the (11-20) trigonal Mg2CdZnO4 surface (P3m1) (5.0 Å film) was studied in DFT (PBE), where its surface formation energy equals 0.98 J/m^2.

Within DFT (PBEsol), the (10-11) trigonal BaCd2Sb2 surface (P-3m1) (7.3 Å film) is found to have an electron affinity of 3.18 eV.

Within SevenNet-l3i5+D3(BJ) (machine-learned potential), WMoS4 (Pmmn) is found to have a cell volume per atom of 17.4 Å3/atom.

Within PET-MAD-S 1.6+D3(BJ) (machine-learned potential), a sheet of Bi2Te2Se (R3m) (2 layers) is found to have an energy of cleavage of 0.36 J/m^2.